Calculated properties

[DFT (PBEsol)] BaCoSiO6 in P312 (remark: not the ground state): bulk modulus K = 112 GPa
[DFT (PBEsol)] BaSr3Pd in Pm-3m: bulk modulus K = 20 GPa
[r2SCAN meta-GGA] VPtGa in F-43m: bulk modulus K = 175 GPa
[optB88-vdW] B2 AlPt: bulk modulus K = 181 GPa
[PET-OMAD-S (machine-learned potential)] CdP4 (cadmium tetraphosphide) in P21/c: bulk modulus K = 61 GPa
[PET-OMat-S (machine-learned potential)] HfZrNbN3 in P63mc: bulk modulus K = 263 GPa
[PET-MAD-S 1.6 (machine-learned potential)] InGaAlBAsN3 in P1: bulk modulus K = 152 GPa
[DFT (PBEsol)] In5PAsSb3 in R3m: bulk modulus K = 48 GPa
[PET-MAD-S 1.6 (machine-learned potential)] BiTeF in P63mc: bulk modulus K = 26 GPa
[HSE06 hybrid DFT] KInS in Pnma: bulk modulus K = 31 GPa
[DFT (PBEsol)] Ca3SbBrCl2 in P4/mmm: bulk modulus K = 34 GPa
[DFT (PBEsol)] SrMg2Ag3 in P6/mmm: bulk modulus K = 54 GPa